DFT results

With HSE06+D3(BJ), we obtain for NbWS2Se2 [P-3m1] an average volume per atom of 18.5 Å³ per atom.
With DFT (PBEsol), we obtain for KNaTa2O6 [Amm2] a softest optical mode frequency at q = 0 (negative if unstable) of 40.49 cm-1, a mean clamped-ion dielectric constant of 5.409 and a directionally averaged long-wavelength refractive index of 2.326.
With MACE-MPA-0 (machine-learned potential), we obtain for BaVNiP2 [I-4m2] (+2% biaxial strain in the (001) plane) an elastic strain energy of 5.485 meV atom⁻¹ and a ⟨σ∥⟩ (tension positive) of 2.169 GPa.
With rSCAN, we obtain for zincblende Si0.5Ge0.5 an average volume per atom of 21.4 Å³ per atom.